DFT results

Within r²SCAN with HSE06 band edges, a H interstitial defect (H_i) in clinopyroxene magnesium metagermanate [C2/c] is found to have a no. of unpaired e⁻ (charge +1) of 0.00, a no. of unpaired e⁻ (charge 0) of 1 and a no. of unpaired e⁻ (charge -1) of 0.00.

Within r²SCAN with HSE06 band edges, Al on Si's site in CaMgSi2O6 [C2/c] is found to have a no. of unpaired e⁻ (charge +1) of 0.00, a no. of unpaired e⁻ (charge 0) of 1 and a no. of unpaired e⁻ (charge -1) of 0.00.

Zn substituting for Ga (Zn_Ga) in alpha-gallium fluoride was studied in r²SCAN with HSE06 band edges (remark: further charges may be stable), where its no. of unpaired e⁻ (charge 0) equals 1 and its no. of unpaired e⁻ (charge -1) equals 0.00.

Within r²SCAN with HSE06 band edges, F substituting for O (F_O) in barium lanthanum tantalum oxide Ba2LaTaO6 [P21/c] (on the 4e position, fractional coordinates 0.2, 0.0, 0.27) (remark: further charges may be stable) is found to have a no. of unpaired e⁻ (charge +1) of 0.00 and a no. of unpaired e⁻ (charge 0) of 1.

Si on S's site in olivine-type Mg2SiS4 [Pnma] (site 8d at 0.17 0.52 0.25) was studied in r²SCAN with HSE06 band edges (remark: further charges may be stable), where its no. of unpaired e⁻ (charge +4) equals 0.00, its no. of unpaired e⁻ (charge +2) equals 0.00, its no. of unpaired e⁻ (charge +1) equals 1, its no. of unpaired e⁻ (charge 0) equals 0.00, its no. of unpaired e⁻ (charge -1) equals 1 and its no. of unpaired e⁻ (charge -2) equals 0.00.

Within r²SCAN with HSE06 band edges, C substituting for O (C_O) in baddeleyite-type titanium dioxide [P21/c] (on the 4e position, fractional coordinates 0.05, 0.74, 0.54) is found to have a no. of unpaired e⁻ (charge +4) of 0.00, a no. of unpaired e⁻ (charge +3) of 1, a no. of unpaired e⁻ (charge +2) of 0.00 and a no. of unpaired e⁻ (charge -2) of 0.00.

The In self-interstitial (In_i) in indium titanium oxide In2Ti2O7 [C2/m] was studied in r²SCAN with HSE06 band edges, where its no. of unpaired e⁻ (charge +3) equals 0.00, its no. of unpaired e⁻ (charge +1) equals 0.00, its no. of unpaired e⁻ (charge 0) equals 1 and its no. of unpaired e⁻ (charge -1) equals 0.00.

Al on Ti's site in TiSi2O6 [C2/c] was studied in r²SCAN with HSE06 band edges, where its no. of unpaired e⁻ (charge +1) equals 0.00, its no. of unpaired e⁻ (charge 0) equals 1 and its no. of unpaired e⁻ (charge -1) equals 0.00.

Within r²SCAN with HSE06 band edges, Li on Sr's site in Sr3Ga3SbSi2O14 [P321] (remark: further charges may be stable) is found to have a no. of unpaired e⁻ (charge 0) of 1 and a no. of unpaired e⁻ (charge -1) of 0.00.

Within r²SCAN+rVV10 with HSE06 band edges, Zn vacancy in CdZnTe2 [I-42d] is found to have a no. of unpaired e⁻ (charge 0) of 0.00, a no. of unpaired e⁻ (charge -1) of 1 and a no. of unpaired e⁻ (charge -2) of 0.00.

Within r²SCAN with HSE06 band edges, Li substituting for Ca (Li_Ca) in strontium calcium oxide SrCa5O6 [C2/m] (4h site at (0, 0.17, 0.5)) (remark: further charges may be stable) is found to have a no. of unpaired e⁻ (charge 0) of 1 and a no. of unpaired e⁻ (charge -1) of 0.00.

Within r²SCAN with HSE06 band edges, a Li interstitial defect (Li_i) in Rh2O3(II)-type alumina (remark: further charges may be stable) is found to have a no. of unpaired e⁻ (charge +1) of 0.00 and a no. of unpaired e⁻ (charge 0) of 1.

Ti substituting for Nb (Ti_Nb) in corundum-type Nb2Mg4O9 was studied in r²SCAN with HSE06 band edges (remark: further charges may be stable), where its no. of unpaired e⁻ (charge +2) equals 1, its no. of unpaired e⁻ (charge 0) equals 1 and its no. of unpaired e⁻ (charge -1) equals 0.00.

Within r²SCAN with HSE06 band edges, Al on N's site in Al3O3N [R-3m] is found to have a no. of unpaired e⁻ (charge +4) of 0.00, a no. of unpaired e⁻ (charge +2) of 0.00, a no. of unpaired e⁻ (charge +1) of 1, a no. of unpaired e⁻ (charge 0) of 0.00, a no. of unpaired e⁻ (charge -1) of 1 and a no. of unpaired e⁻ (charge -2) of 0.00.

A Se monovacancy (V_Se) in silver indium gallium selenide Ag3InGa2Se6 [I-4] (Wyckoff site 8g, x = 0.23, y = 0.26, z = 0.12) was studied in r²SCAN+rVV10 with HSE06 band edges (remark: further charges may be stable), where its no. of unpaired e⁻ (charge +2) equals 0.00, its no. of unpaired e⁻ (charge 0) equals 0.00 and its no. of unpaired e⁻ (charge -1) equals 1.

Within r²SCAN with HSE06 band edges, Mg substituting for Sc (Mg_Sc) in copper scandium indium oxide Cu2ScInO4 [P-3m1] (remark: further charges may be stable) is found to have a no. of unpaired e⁻ (charge 0) of 1 and a no. of unpaired e⁻ (charge -1) of 0.00.

Sn on In's site in Ag2InGaTe4 [I-4] was studied in r²SCAN+rVV10 with HSE06 band edges, where its no. of unpaired e⁻ (charge +1) equals 0.00 and its no. of unpaired e⁻ (charge 0) equals 1.

A Bi monovacancy (V_Bi) in yttrium bismuth oxide Y3BiO7 [P-1] (crystallographic site 1b, atomic coordinates (0, 0, 0.5)) was studied in r²SCAN with HSE06 band edges, where its no. of unpaired e⁻ (charge +3) equals 0.00, its no. of unpaired e⁻ (charge +2) equals 1, its no. of unpaired e⁻ (charge +1) equals 0.00, its no. of unpaired e⁻ (charge -1) equals 2, its no. of unpaired e⁻ (charge -2) equals 1 and its no. of unpaired e⁻ (charge -5) equals 0.00.

N substituting for O (N_O) in Na2RbBO3 [Pmmn] (4f position, fractional coordinates 0.54, 0.25, 0.66) was studied in r²SCAN with HSE06 band edges (remark: further charges may be stable), where its no. of unpaired e⁻ (charge 0) equals 1 and its no. of unpaired e⁻ (charge -1) equals 0.00.

Si substituting for P (Si_P) in strontium phosphide Sr3P4 [Fdd2] (crystallographic site 16b, atomic coordinates (0.08, 0.5, 1.0)) was studied in r²SCAN+rVV10 with HSE06 band edges, where its no. of unpaired e⁻ (charge +1) equals 0.00, its no. of unpaired e⁻ (charge 0) equals 1 and its no. of unpaired e⁻ (charge -1) equals 0.00.

Zn on In's site in Mg2InSbN4 [Pmn21] was studied in r²SCAN with HSE06 band edges, where its no. of unpaired e⁻ (charge +2) equals 1, its no. of unpaired e⁻ (charge 0) equals 1 and its no. of unpaired e⁻ (charge -1) equals 0.00.

Within r²SCAN with HSE06 band edges, F substituting for O (F_O) in scheelite strontium tungstate [I41/a] is found to have a no. of unpaired e⁻ (charge +1) of 0.00, a no. of unpaired e⁻ (charge 0) of 1 and a no. of unpaired e⁻ (charge -1) of 0.00.

Within r²SCAN+rVV10 with HSE06 band edges, a H monovacancy (V_H) in C19H9F6O3P [R-3c] (on the 18e position, fractional coordinates 0.41, 0, 0.25) (remark: further charges may be stable) is found to have a no. of unpaired e⁻ (charge 0) of 1.

Mo substituting for Nb (Mo_Nb) in rubidium niobate [P4mm] was studied in r²SCAN with HSE06 band edges (remark: further charges may be stable), where its no. of unpaired e⁻ (charge +1) equals 0.00 and its no. of unpaired e⁻ (charge 0) equals 1.

Within r²SCAN+rVV10 with HSE06 band edges, Si substituting for Ga (Si_Ga) in silver zinc gallium telluride AgZnGaTe3 [Cm] is found to have a no. of unpaired e⁻ (charge +1) of 0.00 and a no. of unpaired e⁻ (charge 0) of 1.

A F monovacancy (V_F) in t-barium tetrafluorostannate (2c lattice site at (0.25, 0.25, 0.81) in reduced coordinates) was studied in r²SCAN+rVV10 with HSE06 band edges, where its no. of unpaired e⁻ (charge +1) equals 0.00, its no. of unpaired e⁻ (charge 0) equals 1 and its no. of unpaired e⁻ (charge -1) equals 0.00.

Within r²SCAN+rVV10 with HSE06 band edges, N substituting for S (N_S) in mercury cadmium sulfide HgCd2S3 [Cc] (Wyckoff position 4a (0.37, 0.25, 0.63)) is found to have a no. of unpaired e⁻ (charge +3) of 2, a no. of unpaired e⁻ (charge +2) of 1, a no. of unpaired e⁻ (charge +1) of 0.00 and a no. of unpaired e⁻ (charge -1) of 0.00.

Within r²SCAN with HSE06 band edges, Mo substituting for Li (Mo_Li) in LiNbO3-type lithium tantalate (remark: further charges may be stable) is found to have a no. of unpaired e⁻ (charge +5) of 0.00, a no. of unpaired e⁻ (charge +4) of 1, a no. of unpaired e⁻ (charge +3) of 2, a no. of unpaired e⁻ (charge +2) of 3, a no. of unpaired e⁻ (charge +1) of 2 and a no. of unpaired e⁻ (charge -1) of 0.00.

P on S's site in CsTmS2 [R-3m] was studied in r²SCAN+rVV10 with HSE06 band edges, where its no. of unpaired e⁻ (charge +3) equals 0.00, its no. of unpaired e⁻ (charge +2) equals 1, its no. of unpaired e⁻ (charge +1) equals 0.00, its no. of unpaired e⁻ (charge 0) equals 1 and its no. of unpaired e⁻ (charge -1) equals 0.00.

Within r²SCAN with HSE06 band edges, Li substituting for Sr (Li_Sr) in SrCaC2O6 [Pmc21] (remark: further charges may be stable) is found to have a no. of unpaired e⁻ (charge 0) of 1 and a no. of unpaired e⁻ (charge -1) of 0.00.

Within r²SCAN with HSE06 band edges, a Zn monovacancy (V_Zn) in Zn2Si2AsP3 [C2] (remark: further charges may be stable) is found to have a no. of unpaired e⁻ (charge +2) of 0.00, a no. of unpaired e⁻ (charge -1) of 1 and a no. of unpaired e⁻ (charge -2) of 0.00.

The Se self-interstitial (Se_i) in Mg3TeSe2 [Cc] was studied in r²SCAN+rVV10 with HSE06 band edges, where its no. of unpaired e⁻ (charge +2) equals 0.00, its no. of unpaired e⁻ (charge +1) equals 1, its no. of unpaired e⁻ (charge 0) equals 0.00 and its no. of unpaired e⁻ (charge -2) equals 0.00.